First-principles data

Compound; Symmetry; System; Method; Remark; Result
ZrSe3; P21/m; Mg substituting for Se (site 1 of 3), 1 in 24; HSE; -; calculated occupied-unoccupied gap 0.000 eV
orthorhombic CuPPtS2; Cmc21; Au at the Pt position, 1/6 substitution; SCAN+rVV10; -; calculated occupied-unoccupied gap 0.000 eV
trigonal indium antimonide InSb; P3m1; Ir at the In position, 1/18 substitution; r2SCAN+D3(BJ)-ATM; -; calculated occupied-unoccupied gap 0.000 eV
tetragonal barium calcium chromium oxide Ba2CaCr2O6; I4/mmm; neutral missing Ba atom, 44-atom simulation cell; HISS; -; "calculated occupied-unoccupied gap 0.841 eV; net spin magnetisation per cell 22 μ_B; largest local spin magnetic moment μ_spin 2.519 μ_B"
triclinic tin germanide SnGe6; P-1; neutral missing Sn atom, 28-atom simulation cell; HSE; -; calculated occupied-unoccupied gap 0.000 eV
chalcopyrite ZnGeAs2; I-42d; Rh substituting for Zn, 1 in 8; HSE; -; calculated occupied-unoccupied gap 0.000 eV
monoclinic Ge7Si3Sn2; Cm; Al at the Si position (next to 2 Ge and 2 Si), 11.1% Al-doped; HSE; -; calculated occupied-unoccupied gap 0.000 eV
trigonal ordered Ga0.75Al0.25P; P3m1; neutral Ga on the P site (site 3 of 8), 48-atom simulation cell; vdW-DF2; -; calculated occupied-unoccupied gap 0.000 eV
rhombohedral mercury zinc telluride HgZn5Te6; R3; Sb at the Te position (site 2 of 4), 1/12 substitution; GGA-PBEsol; -; calculated occupied-unoccupied gap 0.000 eV
rhombohedral GeSb2Se4; R3m; neutral native Se interstitial, 28-atom simulation cell; HSE; -; calculated occupied-unoccupied gap 0.148 eV
rhombohedral mercury rhodium fluoride HgRhF6; R-3; -; r2SCANh; -; "calculated occupied-unoccupied gap 1.447 eV; largest local spin magnetic moment μ_spin 0.677 μ_B"
InGa3N2As2; R3m; O substituting for N (next to 4 Ga), 25% O; DFT-LDA; -; calculated occupied-unoccupied gap 0.000 eV
PbCdSn2Te4; P-1; Bi substituting for Sn, 1 in 8; HSE; -; calculated occupied-unoccupied gap 0.000 eV
ZrPdSi; Pnma; V substituting for Zr, 1 in 8; HSE; -; "calculated occupied-unoccupied gap 0.000 eV; net spin magnetisation per cell 1 μ_B; largest local spin magnetic moment μ_spin 2.042 μ_B"
orthorhombic AlAsB2P2; Cmc21; neutral missing As atom, 72-atom simulation cell; GGA-PBEsol; doubtful: it relaxed to a cell whose proportions differ from the given one's by over 8%; calculated occupied-unoccupied gap 0.000 eV
trigonal BrRhTe; P3m1; Mn at the Rh position, 1/9 substitution; HSE; -; "calculated occupied-unoccupied gap 0.000 eV; net spin magnetisation per cell 4 μ_B; largest local spin magnetic moment μ_spin 4.365 μ_B"